As measured, Ge1 Zr1 (Pnma) has a band gap of 0 eV (metallic, no gap).
Task: estimate the GAM result for Ge1 Zr1 (Cmcm).
Answer: theoretical electronic band gap 0.00 eV

Q: What does r2SCAN give for Na2TlAs (P21/m)?
A: The theoretical largest gap near EF is 0.510 eV and the theoretical gap between the highest occupied and lowest unoccupied levels is 0.510 eV.

Q: What does r²SCAN+D3(BJ)+SOC give for the Se_C defect (5-fold site) in rhombohedral Al4C3 (1 of 27 replaced) (remark: doubtful: it includes the strain energy of another functional's geometry)?
A: The substitution energy is 3.35 eV.

Q: What does r2SCAN give for the (001) face of Au3 Bi2 In2 (C2/m) (film 17.2 angstroms in thickness)?
A: The E_vac − EF is 3.98 eV.

Task: estimate the vdW-DF2 result for an ultrathin sheet of C1 I2 Y2 (R-3m) (1 ML).
Answer: ionization potential 5.38 eV

Task: estimate the PBEsol result for C1 In1 Nb1 Ta1 (P-6m2).
Answer: DOS near EF (about ±0.4 eV) 0.415 states/eV per atom

Q: What does PBEsol give for the (10-10) face of Ga3 Pt2 Sc3 (P-62m) (film 6.1 angstroms in thickness)?
A: The E_vac − EF is 3.58 eV.

Task: estimate the LDA result for the (100) face of K2 Na1 Nb1 Se4 (I-42m) (film 12.0 angstroms in thickness).
Answer: CBM depth below vacuum 4.22 eV

Q: What does r2SCAN give for the (10-10) face of Ag1 Pt8 (P-31m) (film 8.3 angstroms in thickness)?
A: The surface energy is 2.16 J/m².

Task: estimate the HSE06 result for the (100) face of Al1 Ca1 Mg1 Zn2 (I-4m2) (film 12.6 angstroms in thickness).
Answer: DOS near EF (about ±0.2 eV) 0.488 states/eV per atom

Task: estimate the r2SCAN result for a (100) film of VZnGa2 (about 9 Å thick, with Nb for the outermost V).
Answer: magnetic moment 0.26 μ_B/atom

Task: estimate the HSE03 result for Cr1 Mo4 (I4/m).
Answer: DOS near EF (about ±0.4 eV) 0.525 states/eV per atom